Task: estimate the r2SCAN+U result for MnRuO₃ (R3̄).
Answer: formation energy -1.6 eV/atom

Q: What does r2SCAN give for K2Ta3Se9 (Cm) (no spin)?
A: The formation energy is -0.9 eV/atom.